## orthorhombic magnesium beryllium carbide Mg3BeC8 (Immm, no. 71)
LDA results
m_e*: 0.42 m_e

## CaNi2Ga (P63/mmc)
HSE06 results
DOS within ~0.2 eV of E_F: 0.399 states/eV per atom